DFT results

GeLi₂Se₃ [Cc, no. 9] by HSE06 -> calculated energy gap 2.27 eV
Bi₂S₂Se [R-3m, no. 166] by r²SCAN+rVV10 -> K0 35 GPa
perovskite BiO₃Rh by r2SCAN -> rigidity modulus 68 GPa, Young's modulus 182 GPa
AsHfO₅Tl [P2₁/c, no. 14] by r2SCAN -> rigidity modulus 42 GPa, Young's modulus 104 GPa